Computed values

Within rev-vdW-DF2, Pt1 S2 Se4 Sn2 (space group C2/m) is found to have a mixing energy relative to Sn2PtS6 and Sn2PtSe6 in the C2/m structure of 25.25 meV per atom.